First-principles data

an O vacancy in amorphous In-Sn oxide (In:Sn = 1:1) was studied in DD-PBE0 (remark: a learned potential made the glass; leaves out levels buried in the valence band; some of its traps are shallow in r2SCAN, and may ionise in a larger cell), where its standard deviation among sites of the filled Kohn-Sham defect level, charge state 0 equals 0.31 eV.
Within binary-encounter-Bethe (BEB) theory on G0W0 levels//ωB97X-D3(BJ), gaseous Se(tBu)2 (name: bis(tert-butyl)selenium) (remark: not checked against measurements) is found to have an electron-impact ionization rate constant (Maxwellian EEDF, Te = 2 eV) of 1.1e-15 m³/s, an electron-impact ionization rate constant (Maxwellian EEDF, Te = 3 eV) of 7.3e-15 m³/s, an electron-impact ionization rate constant (Maxwellian EEDF, Te = 5 eV) of 4.3e-14 m³/s and an electron-impact ionization rate constant (Maxwellian EEDF, Te = 10 eV) of 2.1e-13 m³/s.
Within r2SCAN, an O atom (bonded to 3 Ga; 2.66 Å from the defect) at an O vacancy with one H 2.9 Å away (charge -1; as H on metal; the missing O was bonded to 3 Ga; the metals nearest to the vacant site are Ga at 1.6 Å, Ga at 1.6 Å, Ga at 2.1 Å, Ga at 3.4 Å and Ga at 3.4 Å) in amorphous Ga-Zn oxide (Ga:Zn = 5:1) (remark: not checked against measurements; a learned potential made the glass; metals trap two of the electrons; without the cell's charged background, about 0.2 eV higher per unit of positive charge; with the core hole its sign may differ) is found to have an O 1s XPS binding energy shift (initial-state approximation) referenced to the mean of all O sites in the defect-free film of -0.27 eV and an O 1s binding energy shift without final-state effects, relative to the same atom in the absence of the defect of -0.01 eV.
The etch step *GaF3 + *O + HF(g) + H2O(g) → *GaF3-F + *O-H + H2O(g) (HF splitting its H-F bond over GaF3 and O, with H2O as the proton's relay) on fluorinated β-Ga2O3(010), with 2.9 terminal F and 8.7 bridging F per nm² (1.37 nm² cell) was studied in r2SCAN+rVV10 (remark: not checked against measurements; a barrierless path may exist; a higher saddle may lie on the way; the saddle covers only a later part of the step; the surface is metastable, as it has a lower form), where its barrier height ΔE‡ above the adsorbed pre-reaction complex equals 0.93 eV, its E(TS) − E(separated reactants) equals -1.89 eV and its overall energy barrier (largest increase from any state to a subsequent one, including desorption) equals 1.86 eV.
a free-standing (101) film of 8 cation layers cut from tetragonal (P42/nmc) HfO2 (indexed on a 3.6 × 3.6 × 5.2 Å cell, with 4 H2O taken up on each face per 45 Å² cell) was studied in r2SCAN+rVV10 (remark: not checked against measurements), where its energy of the parent bulk crystal relative to the bulk monoclinic (P21/c) phase equals 127.8 meV per cation.
Within rev-vdW-DF2, the reaction Ir(C2H4)(Cp)* → Ir(C2H4)* + (Cp)* on Ir(100) (remark: this method missed its lab check; an adsorbate's ring lies on the surface, and has nearly left its metal) is found to have an Ea from the adsorbed reactant of 0.67 eV.
Within PBEsol ΔSCF on r2SCAN+rVV10 geometries, a C atom (in C2H5; bonded to 2 H and C, and to O of the surface) of reacted ZnEt2 (split into C2H5Zn (on Cu and O) and C2H5O (with O from the slab, with no bond to the surface)) on bare Cu2O(111) (coverage 0.81 per nm²) (remark: not checked against measurements; another termination may be more stable; the surface is metastable, as it has a lower form; includes a rearrangement of the slab; other products may be lower; less sure, as electrons probably drifted into a level that the hole pulls down) is found to have a CLS of C 1s relative to C bonded to 2 H, C and Zn in diethylzinc vapour of 1.65 eV.
An O atom (bonded to 3 In and 1 Zn; 2.56 Å from the defect) at an O vacancy with one H 3.6 Å away (charge -1; as H on metal; the missing O was bonded to 2 In and 1 Ga; the metals nearest to the vacant site are Zn at 1.5 Å, In at 1.9 Å, Zn at 2.1 Å, Zn at 2.6 Å and Ga at 3.0 Å) in amorphous InGaZnO4 (cooled at 270 K/ps) was studied in r2SCAN (remark: not checked against measurements; a learned potential made the glass; metals trap two of the electrons, and in HSE06 such forms are almost never as stable as charge +1; includes a lasting rearrangement of the glass; without the cell's charged background, about 0.2 eV higher per unit of positive charge; with the core hole its sign may differ), where its O 1s XPS binding energy shift (initial-state approximation) referenced to the mean of all O sites in the defect-free film equals 0.32 eV and its O 1s binding energy shift without final-state effects, relative to the same atom in the absence of the defect equals 0.14 eV.
Within harmonic transition-state theory on r2SCAN+rVV10//rev-vdW-DF2, the reaction CH3CH2I* → C2H5* + I* on Ru(0001) precovered with 1.9 (EtCp) per nm² (1.59 nm² cell) (remark: the same calculation in rev-vdW-DF2 missed its lab check on clean surfaces' barriers; any barrier to entering the layer is left out; further bonds break past the saddle) is found to have a log10 γ (reaction probability per gas-phase collision with the surface, no blocking by the layer, 300 °C) of 0.0.
A C atom (bonded to H, N and C; one of 2 alike) of intact adsorbed pyridine on clean anatase TiO2(101) (adsorbate coverage of 0.86 per nm²) was studied in PBEsol ΔSCF on r2SCAN+rVV10 geometries, where its BE(C 1s) relative to E_vac of the surface prior to adsorption (single-line experimental calibration) equals 291.33 eV.
a wurtzite Al0.67Sc0.33N(0001) capacitor with short-circuited Pt(111) electrodes (8 cation planes thick, ordered alloy with zigzag chains of the rarer cation, fcc Pt strained to fit the film, single domain, with 1/3 O added for each outermost cation at its top interface, polarized toward the top interface, at the interface that the polarization points toward) was studied in r2SCAN+rVV10 (remark: not checked against measurements; an interface reacted), where its height of the first electrode layer above the film's outermost cations equals 2.58 angstrom, its rumpling of the electrode's first atomic plane equals 0.14 angstrom, its areal Bader charge density of the nearer half of the electrode equals -2.75 e/nm², its ⟨q_Bader⟩ of the film's outermost N atoms equals -1.82 e, its ⟨q_Bader⟩ of the film's outermost O atoms equals -1.69 e and its furthest extent of the film's nitrogen beyond its last cation layer towards the electrode equals 1.58 angstrom.
An O atom (bonded to 1 Ga and 2 Zn; 3.20 Å from the defect) at interstitial H (charge -1; as H on metal; nearest metals Zn at 1.6 Å, Zn at 2.0 Å, Zn at 2.4 Å, Ga at 2.5 Å and Ga at 2.9 Å) in amorphous Ga-Zn oxide (Ga:Zn = 1:2) was studied in HSE06 on r2SCAN geometries (remark: such values missed their lab check; a learned potential made the glass; usually not the lowest form at this charge; includes a lasting rearrangement of the glass), where its electric quadrupole coupling constant C_Q of the O-17 nucleus equals -4.27 MHz.